Simulation summary

formula  case  functional  remark  internuclear distance r between the attacked germanium and the leaving sulfur [Å]  Ge–S_mol distance at the attacked Ge [Å]  separation between the incoming molecule's S and the transferred H [Å]  r(leaving S···transferred H) [Å]
amorphous GeS2  reaction Ge-S + H2S → Ge-SH + H-S of one molecule with one Ge-S bond, at one 2.15 Å bond picked for a low transition state, with the attacked Ge bonded to 3 S, and the leaving S to 2 Ge at an angle of 105° to the bond, in the product  r2SCAN+rVV10  a learned potential made the glass; the attacked bond doesn't fully break  2.40  2.18  3.17  1.36